Simulation summary

* potassium lanthanum telluride (KLaTe2) (space group R-3m), (10-17) surface: r2SCAN+rVV10 surface energy γ 0.4 J/m^2
* barium strontium lutetium hydride (BaSrLuH7) (space group C2/c), (010) surface: r2SCAN surface energy γ 0.5 J/m^2
* aluminum telluride (Al2Te3) (space group C2/m): G0W0 with spin-orbit coupling computed band gap 2.4 eV [measured: Al2Te3 (phase not stated): band gap 2.4 eV]
* KIrO4 (space group I41/a): r2SCAN maximum local magnetic moment 0.55 μ_B, magnetisation μ0M 0.00 T, energetic preference for ferromagnetism over the lowest-lying alternative ordering -8 meV per magnetic atom